Q: What does r²SCAN on r²SCAN+rVV10 geometries give for a surface Y atom (bonded to 6 O, and to S of the adsorbate; 1.5 Å below the adsorbate-free surface's top heavy atom) beside reacted EtSH (split into C2H5S (on Y) and H (on O)) on OH-terminated bixbyite Y2O3(111) with a bridging OH density of 3.1 nm⁻² (adsorbate coverage of 0.52 per nm²) (remark: other products may be lower)?
A: The Q_Bader of Y (ground state) is 2.21 e and the final-state Bader charge of Y, including the core-hole charge is 2.49 e.

Q: What does DFT-r2SCAN give for Y on Zr's site next to interstitial H in HfZrO4 (Pc) (polar orthorhombic phase, Hf and Zr in alternate (001) planes, charge -2, atom: Y with 7 O at 2.22 to 2.44 Å and 1 H at 2.39 Å, part of the defect)?
A: The QTAIM atomic charge of Y in the ground state is 2.23 e.

Q: What does DFT-r2SCAN give for an extra Y atom in phosphosilicate glass with one P to eight Si (net charge 0, mean of per-cell minimum-energy sites) (remark: the glass is a bond-switching model)?
A: The net Bader charge of Y is 2.27 e and the total magnetisation is 1 μ_B.

Task: estimate the DFT-r2SCAN result for Ta on Zr's site next to Y on Zr's site in monoclinic ZrO2 (P21/c) (charge 0, atom: Y with 7 O at 2.16 to 2.33 Å, part of the defect).
Answer: QTAIM atomic charge of Y in the ground state 2.23 e

Task: estimate the DFT-r2SCAN result for an Y substitutional on Ti (YTi) in TiAl3 (titanium trialuminide) (I4/mmm).
Answer: Y Bader charge 1.13 e, atomic magnetic moment of yttrium 0 μ_B, relaxation volume ΔV_rel 15.6 Å³ and nearest Y–Al separation 2.81 Å

Q: What does DFT-r2SCAN give for a complex of a S substitutional on O and an Y substitutional on Hf (SO–YHf) in monoclinic hafnium oxide (P21/c) (charge +3, on the O site with 3 Hf at 2.04 to 2.14 Å, atom: Y with 6 O at 2.11 to 2.29 Å and 1 S at 3.09 Å, part of the defect)?
A: The QTAIM atomic charge of Y in the ground state is 2.22 e.

Task: estimate the DFT-r2SCAN result for Y on W's site in amorphous W4N (mean over sites) (remark: a learned potential made the glass).
Answer: net Bader charge of Y 1.39 e, Bader atomic volume of Y 12.9 Å³, local moment on the Y atom 0 μ_B and NN distance around Y 2.48 Å

Q: What does DFT-r2SCAN give for Y diffusing by the vacancy mechanism in TiSi2 (titanium disilicide) (Fddd) (on the Ti sublattice, in a pair with one Ti vacancy, cell setting with a < b < c)?
A: The Bader charge on Y in the most stable configuration is 1.38 e, the μ(Y) in the lowest-energy state is 0 μ_B, the ground-state relaxation volume is 12.6 Å³, the d_min(Y-Si) in the lowest-energy configuration is 2.68 Å and the d_min(Y-Ti) in the lowest-energy configuration is 3.17 Å.

Q: What does DFT-r2SCAN give for Y diffusing by the vacancy mechanism in W (tungsten) (Im-3m) (occupying the W lattice site, associated with a missing W atom)?
A: The QB(Y, TS) from Bader charge analysis is 1.32 e, the local magnetic moment on Y in the transition state is 0 μ_B, the relaxation volume at the saddle point is 2.9 Å³ and the d_min(Y-W) at the TS is 2.79 Å.